{"formula": "ordered Sb2S0.5Se2.5", "sg": "C2/m", "xc": "GGA-PBEsol", "volume [Å³ per atom]": 27.4}
{"formula": "Na6FeS4", "sg": "P63mc", "xc": "GGA-PBEsol", "volume [Å³ per atom]": 21.1}
{"formula": "Cu4Se", "sg": "P-421c", "xc": "r²SCAN", "density of states within about 0.4 eV of the Fermi level [states/eV per atom]": 0.215}
{"formula": "InGaZnO4 (indium gallium zinc oxide)", "sg": "R3m", "case": "shear strain of +1.5% between the [11-20] and [1-100] directions", "xc": "vdW-DF-C09", "remark": "doubtful", "hole mass (harmonic mean over directions) [m_e]": 1.120}
{"formula": "Al3Mo2Cu", "sg": "P4/mmm", "case": "+2% (001) biaxial strain, out-of-plane dimension fixed", "xc": "r2SCAN+D3(BJ)-ATM", "density of states within about 0.2 eV of the Fermi level [states/eV per atom]": 0.518, "energy relative to the unstrained cell [meV/atom]": 11.85, "mean in-plane stress, positive in tension [GPa]": 6.121}
{"formula": "TaMnAu6", "sg": "C2/m", "xc": "PET-OMat-S (machine-learned potential)", "remark": "without LO-TO splitting", "top optical phonon [cm⁻¹]": 157}
{"formula": "Sr2IrBiO6", "sg": "P-1", "xc": "LDA", "remark": "not the ground state; doubtful: it includes the strain energy of another functional's geometry", "energy of formation [eV per atom]": -2.10}
{"formula": "TiMo4Al", "sg": "C2/m", "case": "uniaxial strain ∥ [001]: -1.5%", "xc": "GGA-PBEsol", "density of states within about 0.2 eV of the Fermi level [states/eV per atom]": 0.814, "energy relative to the unstrained cell [meV/atom]": 2.911, "uniaxial stress, positive in tension [GPa]": -3.975}